First-principles data

We ran PET-OMat-S (machine-learned potential) on zinc silicon nitride in R3̄m and found that its bulk modulus is 221 GPa.
We ran SevenNet-l3i5 (machine-learned potential) on CdZn5SeTe5 in P3m1 and found that its bulk modulus is 42 GPa.
When FeCo2Pd in P-6m2 is calculated with PET-OMat-S (machine-learned potential), the bulk modulus is 159 GPa.
We ran SevenNet-l3i5 (machine-learned potential) on CdHg₄SeTe₄ in I4̄ and found that its bulk modulus is 35 GPa.
When FeLaLu₂O₆ in Amm2 is calculated with CHGNet 0.3.0 (machine-learned potential), the bulk modulus is 152 GPa.
When SnSiC2 in P3m1 (P3m1 order with 38% unlike pairs) is calculated with PET-OMAD-S+D3(BJ) (machine-learned potential), the bulk modulus is 171 GPa.
We ran LDA on α-iron and found that its bulk modulus is 252 GPa. As measured, it has a bulk modulus of 168 GPa (293 K).
When HfZr₃ in Pm3̄m is calculated with GGA-PBEsol, the bulk modulus is 100 GPa.
We ran PET-MAD-S 1.6 (machine-learned potential) on HfMoPt₈ in P1̄ and found that its bulk modulus is 212 GPa.
When Cl₅Li₂P in I4/m is calculated with SevenNet-l3i5 (machine-learned potential), the bulk modulus is 27 GPa.
We ran GGA-PBEsol on HfO₆Pb₂Ti in P4mm and found that its bulk modulus is 130 GPa.
When TiPt3Si4 in Pm is calculated with PET-MAD-S 1.6 (machine-learned potential), the bulk modulus is 152 GPa.
We ran MACE-MPA-0 (machine-learned potential) on K3Cl2I in P-6m2 and found that its bulk modulus is 17 GPa.
When HfSi₆Ta₂ in C222 is calculated with MACE-MPA-0 (machine-learned potential), the bulk modulus is 216 GPa.
We ran SevenNet-0 (machine-learned potential) on Br₃HK₄ in P4/mmm and found that its bulk modulus is 13 GPa.
We ran SevenNet-l3i5 (machine-learned potential) on LiTaO3 in R-3c and found that its bulk modulus is 152 GPa. Experimentally, LiTaO3 (R3c) has a bulk modulus of 124.6 GPa (single crystal, 298 K, constant E, Reuss value from measured single-crystal elastic constants).
We ran rev-vdW-DF2 on PbSnO2 in P4mm and found that its bulk modulus is 36 GPa.
When Cu₂InO₄Sc in P312 is calculated with MACE-MPA-0+D3(BJ) (machine-learned potential), the bulk modulus is 130 GPa.
We ran PET-OMat-S (machine-learned potential) on K2MgZnH6 in Fm-3m and found that its bulk modulus is 39 GPa.
When Pb₃SSe₂ in Immm is calculated with PET-MAD-S 1.6 (machine-learned potential), the bulk modulus is 50 GPa.
When Hg₄SeTe₃ in P4̄3m is calculated with Stillinger-Weber (force field), the bulk modulus is 44 GPa.
When lutetium tantalate in Cmmm is calculated with GGA-PBE, the bulk modulus is 185 GPa.
We ran EAM (force field) on Co2NiPt in I4/mmm and found that its bulk modulus is 196 GPa.
We ran PET-OMat-S (machine-learned potential) on Na₄O₄V in I4̄ and found that its bulk modulus is 34 GPa.